Calculated properties

Crystal	Space group	Theory	Energy relative to the Cmm2 phase (form 1) [meV atom⁻¹]
ordered W₀.₅Mo₀.₅O₃	P2₁/c	DFT-PBEsol	45.32